Simulation summary

[GGA-PBE] As1 In1 S4, freestanding sheet, +4% in-plane biaxial strain: work function = 6.37 eV
[GGA-PBE] Ge1 Sn1 Te4, freestanding sheet: work function = 4.92 eV
[PBEsol+SOC] Re1 Se4 Ti1, freestanding sheet: work function = 5.32 eV
[GGA-PBEsol] ZrSnSe4, sheet, +0.8% biaxial strain in its plane: work function = 5.89 eV
[GGA-PBEsol] TaMoS4, sheet: work function = 6.00 eV
[RPBE] Mo1 Nb1 S4, freestanding sheet, cell parameters taken from NbMoSe4: work function = 6.11 eV
[GGA-PBE] S1 Se1 Ta1, freestanding sheet (remark: doubtful): work function = 5.04 eV
[GGA-PBEsol] Nb1 S2 Se2 W1, freestanding sheet (remark: doubtful): work function = 5.45 eV
[rSCAN] Mo1 Re1 Se4, freestanding sheet, cell parameters taken from MoReS4: work function = 4.33 eV
[r²SCAN] Mo3 S8 Ta1, freestanding sheet: work function = 6.00 eV
[GGA-PBE] O6 Te1 W1, freestanding sheet (remark: doubtful): work function = 9.01 eV
[r²SCAN] Nb1 S2 Te2 W1, freestanding sheet (remark: doubtful): work function = 4.85 eV
[revPBE+D3(BJ)] carbon, freestanding sheet (remark: doubtful): work function = 4.16 eV
[GGA-PBE] Hf1 Nb1 S4, freestanding sheet, -2% in-plane biaxial strain: work function = 5.40 eV
[GGA-PBEsol] Cl6 Ir1 Ru1, freestanding sheet, uniaxial strain εxx = -1%, x ∥ shortest lattice vector: work function = 5.81 eV
[GGA-PBEsol] niobium diselenide, freestanding sheet: work function = 4.96 eV
[GGA-PBEsol] Se4 Sn1 W1, freestanding sheet: work function = 5.22 eV
[GGA-PBE] Hf1 Se2 Ta1 Te2, freestanding sheet (remark: doubtful): work function = 4.36 eV
[LDA] Se6 Sn1 Zr2, freestanding sheet (remark: doubtful): work function = 5.88 eV
[r2SCAN+rVV10] titanium diselenide, freestanding sheet: work function = 5.42 eV
[GGA-PBE] Br2 Co1 S2 W1, freestanding sheet (remark: doubtful): work function = 4.89 eV
[GGA-PBEsol] MoReS4, sheet, -1.6% biaxial strain in its plane: work function = 4.37 eV
[LDA] titanium tribromide, freestanding sheet, +0.75% in-plane biaxial strain: work function = 5.01 eV
[revPBE] nickel(II) selenide, freestanding sheet, +4% in-plane biaxial strain: work function = 4.58 eV